VNbO4 (Cmmm), at 10 GPa; PBEsol; magnetic moment 0.30 μB/atom